{"compound": "gas-phase proton-transfer reaction MoO2I2 + H2O2 → MoO2(OOH)I + HI", "method": "ωB97X-D3(BJ)", "reaction entropy at 298 K and 1 bar [J/(mol K)]": -11.9, "zero-point contribution to the reaction enthalpy [kJ/mol]": -11.1}